Simulation summary

Q: What does G0W0+BSE give for Bi2Ca5O2 [P4/mmm] ((001) plane strained biaxially by +2.4%)?
A: The median photon energy hν for optical transitions is 4.443 eV.

Task: estimate the mBEEF result for C2H9N4O4P [Cc] (remark: doubtful: it includes the strain energy of another functional's geometry).
Answer: E_form -0.80 eV per atom

Q: What does DFT (LDA) give for Ta2P [I4/mcm]?
A: The near-Fermi-level density of states (DOS, window half-width ≈ 0.2 eV) is 0.715 states/eV per atom.

Task: estimate the DFT-PBEsol result for Co6FeW [P4/mmm] (remark: not the ground state; doubtful).
Answer: mean atomic volume 10.7 Å^3/atom

Q: What does HISS give for Co2Sc [Fd-3m] (remark: doubtful)?
A: The c11 is -451.3 GPa, the c12 is 343.2 GPa and the c44 is 122.5 GPa.

Task: estimate the PET-MAD-S 1.6 (machine-learned potential) result for B3AlN3Sb [Pm].
Answer: mean atomic volume 11.9 Å^3/atom

Task: estimate the r2SCAN+D3(BJ) result for C5H3ClN2O2 [P1] (at 8 GPa).
Answer: lowest ω_opt(Γ) (< 0 if imaginary) 93.22 cm-1

Q: What does DFT-PBEsol give for GaHf4GeC2 [P-6m2]?
A: The lowest ω_opt(Γ) (< 0 if imaginary) is 56.30 cm-1.

Task: estimate the DFT-PBEsol result for Cu3Cr [Pm-3m] (keeping the CrIr3 lattice).
Answer: magnetization M 1.06 μB per atom

Task: estimate the r2SCAN+D3(BJ) result for Ti3S4Te2 [P-3m1] ((0001) plane strained biaxially by -2.25%).
Answer: mean atomic volume 20.9 Å^3/atom

Q: What does optPBE-vdW give for Sb8S9 [R-3m] (uniaxial [1-100] strain of -0.8%)?
A: The strain energy Es is 0.334 meV atom⁻¹ and the uniaxial tensile stress (negative in compression) is -0.496 GPa.

Q: What does DFT-HSE06 give for ordered Li0.5Na0.5BiS2 [P2/m]?
A: The calculated lowest direct bandgap is 2.160 eV.

Q: What does DFT-HSE06 give for TaRh6Ga [P4/mmm]?
A: The calculated Eg is 0.00 eV.

Q: What does MACE-MPA-0 (machine-learned potential) give for ordered Mn2FeGe0.5Si0.5 [P-4m2] ((001) plane strained biaxially by -3.6%)?
A: The strain energy Es is 13.91 meV atom⁻¹ and the mean in-plane stress (negative in compression) is -4.356 GPa.

Task: estimate the SevenNet-0 (machine-learned potential) result for Al2Co3 [P4/mmm] ((001) plane strained biaxially by +1.5%).
Answer: strain energy Es 3.024 meV atom⁻¹ and mean in-plane stress (negative in compression) 2.860 GPa

Task: estimate the MACE-MPA-0 (machine-learned potential) result for Cd3Mg3Se2Te4 [P3m1].
Answer: mean atomic volume 33.2 Å^3/atom